Crystal & Space group & Method & Quadrupole asymmetry parameter for nickel & V_zz at the Pt nucleus [×10²¹ V/m²] & Quadrupole asymmetry parameter for platinum \\
\hline
NiPtCu & Imm2 & r2SCAN & 0.79 & -10.8 & 0.37 \\